r2SCAN on HSE06 geometries gives the C<sub>O</sub>-Sn<sub>Hf</sub> complex in m-hafnium(IV) oxide (charge +1, spin 1/2, on the O site with 3 Hf at a mean 2.08 Å, about C1 symmetry, nucleus: O with 1 C at 1.41 Å and 2 Hf at 2.13 to 2.22 Å, 1.41 Å from the atom with the most spin) (remark: this charge is never the stable one; the sign means little, as η is near 1) a ¹⁷O C<sub>Q</sub> of -7.96 MHz.
DD-PBE0 on HSE06 geometries gives the Ca<sub>Al</sub>-Cu<sub>i</sub> complex in alpha-aluminum(III) oxide (charge -1, spin 1/2, about C3 symmetry, nucleus: O with 3 Al at 1.79 to 1.88 Å and 1 Cu at 2.10 Å, 2.46 Å from the atom with the most spin, mean of 3 alike) (remark: this charge is never the stable one; the sign means little, as η is near 1) a ¹⁷O C<sub>Q</sub> of 2.31 MHz.
r2SCAN on HSE06 geometries gives a Ni<sub>Zr</sub> center in monoclinic zirconium(IV) oxide (P2<sub>1</sub>/c, no. 14) (charge 0, spin 1, about C1 symmetry, nucleus: O with 1 Ni at 1.87 Å and 2 Zr at 2.06 to 2.14 Å, 1.87 Å from the atom with the most spin) (remark: a lower, rearranged state exists) a ¹⁷O C<sub>Q</sub> of -5.54 MHz and a Voronoi spin population of the atom of -0.020 electrons.
r2SCAN on HSE06 geometries gives a La<sub>Hf</sub> center in hafnon (hafnium(IV) silicate) (charge +1, spin 1, about C1 symmetry, nucleus: O with 1 Si at 1.66 Å and 2 Hf at 2.19 to 2.29 Å, 2.25 Å from the atom with the most spin) (remark: the defect's images may have set the spin's place; the sign means little, as η is near 1) a ¹⁷O C<sub>Q</sub> of 3.86 MHz.
r2SCAN on HSE06 geometries predicts that the Si<sub>Hf</sub>-W<sub>Hf</sub> complex in hafnium zirconate (Pc, no. 7) (polar orthorhombic phase, Hf and Zr in alternate (001) planes, charge +1, spin 1/2, about C1 symmetry, nucleus: O with 1 W at 1.97 Å, 1 Hf at 2.18 Å and 1 Zr at 2.22 Å, 1.97 Å from the atom with the most spin) has a ¹⁷O C<sub>Q</sub> of 3.11 MHz and a Voronoi spin population of the atom of 0.059 electrons.